r2SCAN predicts that Y4MgFe [C2/m] has a cell volume per atom of 28.1 Å³/atom.

r2SCAN+U gives monoclinic RuCuBi2O6 [P2_1/c] a magnetic moment of 0.00 μB/atom.

r2SCAN predicts that tetragonal AlMo14W [P4/mmm] has a Fermi-level DOS including spin-orbit effects of 0.49 per eV per atom.

r2SCAN gives hexagonal Ga3Ni2Y [P6/mmm] a main component V_zz of the EFG tensor at Ni of 2.96 ×10²¹ V/m², an EFG asymmetry parameter η at the Ni site of 0.30, a Ni quadrupolar coupling magnitude of 11.6 MHz and a highest ν_NQR(Ni) of 5.88 MHz.

r2SCAN gives monoclinic SmSrLiS3 [C2/m] an E_form of -2.21 eV atom⁻¹.

r2SCAN predicts that hexagonal Rh6SrSi3As [P-6m2] has a cell volume per atom of 15.0 Å³/atom.

r2SCAN+U shifted to the HSE06 gap predicts that tetragonal MnCoMg14O16 [P4/mmm] has an ordinary index n_o at 589 nm (E ⊥ c) of 1.74 and a real part of the refractive index for E ∥ c at 589 nm of 1.75.

r2SCAN predicts that IrPd3B2 [C2/m] has a shear elastic modulus of 51.8 GPa, a modulus of elasticity of 143 GPa, a Poisson's ratio of 0.38, a theoretical density of 11.6 g cm⁻³, a bulk modulus under hydrostatic loading of 195 GPa and an elastic anisotropy (universal index) of 2.7.

r2SCAN predicts that orthorhombic Gd3BS6 [Cmc2_1] has a main component V_zz of the EFG tensor at B of -0.13 ×10²¹ V/m², an EFG asymmetry parameter η at the B site of 0.65, a B quadrupolar coupling magnitude of 0.127 MHz and a highest ν_NQR(B) of 0.068 MHz.

r2SCAN gives monoclinic VPaO5 [C2/c] a Pa 6d electron count per atom (filled states) of 1.5, a centre of gravity of the occupied Pa 6d states with respect to the top of the valence band of -2.94 eV, a Pa 5f electron count per atom (filled states) of 1.5, a centre of gravity of the occupied Pa 5f states with respect to the top of the valence band of -1.79 eV, a V 3d electron count per atom (filled states) of 2.9 and a centre of gravity of the occupied V 3d states with respect to the top of the valence band of -3.20 eV.

r2SCAN gives TaFe4Ru [F-43m] a Ta 5d electron count per atom (filled states) of 4.0, an E_F-referenced center of mass of the occupied Ta 5d partial DOS of -2.79 eV, a Fe 3d electron count per atom (filled states) of 6.7, an E_F-referenced center of mass of the occupied Fe 3d partial DOS of -2.80 eV, a Ru 4d electron count per atom (filled states) of 7.3 and an E_F-referenced center of mass of the occupied Ru 4d partial DOS of -2.66 eV.

r2SCAN gives tetragonal GaAg3La4 [P4/mmm] an interband part of Im ε(ω) at a photon energy of 0.5 eV of 68, an interband part of Im ε(ω) at a photon energy of 0.75 eV of 41, an interband part of Im ε(ω) at a photon energy of 1 eV of 35, an interband part of Im ε(ω) at a photon energy of 1.25 eV of 28, an interband part of Im ε(ω) at a photon energy of 1.5 eV of 21 and an interband part of Im ε(ω) at a photon energy of 2 eV of 14.

r2SCAN predicts that rhombohedral Sn4V6Zr [R-3m] has a Zr 4d electron count per atom (filled states) of 3.2, an E_F-referenced center of mass of the occupied Zr 4d partial DOS of -2.24 eV, a V 3d electron count per atom (filled states) of 4.0, an E_F-referenced center of mass of the occupied V 3d partial DOS of -1.66 eV, a Sn 5s electron count per atom (filled states) of 1.4 and an E_F-referenced center of mass of the occupied Sn 5s partial DOS of -8.31 eV.

r2SCAN gives Cu5Si2 [Cmcm] an ω_p of 7.45 eV, an rms electron group velocity at E_F of 9.07 ×10⁵ m/s, a figure of merit ρ_0λ of 8.37 ×10⁻¹⁶ Ω m², a lowest plasma frequency ω_p of 5.77 eV, a maximum plasma frequency of 8.35 eV and a ρλ product along the best axis of 6.67 ×10⁻¹⁶ Ω m².

r2SCAN predicts that orthorhombic PdSr3P4 [Immm] has an absorption cross section per unit volume of a small sphere in water from 400 to 700 nm of 12 μm²/μm³ and an absorption cross section per unit volume of a small sphere in water from 700 to 1350 nm of 3.0 μm²/μm³.

r2SCAN+U gives monoclinic bismuth chromite [P2_1/c] an electron effective mass of 1.40 mₑ.